Bi<sub>2</sub>K<sub>3</sub>O<sub>9</sub>Ta in #123 by DFT (PBE) (remark: doubtful: it includes the strain energy of another functional's geometry) -> formation energy -1.50 eV/atom
Cu<sub>2</sub>InO<sub>4</sub>Sc in #164 by DFT (PBEsol) (remark: doubtful) -> static dielectric constant 11.5
AlO<sub>3</sub>Y in #74, uniaxially strained by +1.5% along [001] by DFT (PBE) -> electron effective mass 0.81 m_e
As<sub>2</sub>Be<sub>2</sub>Ca in #164, uniaxially strained by -2% along [0001] by PET-OMAD-S+D3(BJ) (machine-learned potential) (remark: without LO-TO splitting) -> highest zone-center phonon 498 cm-1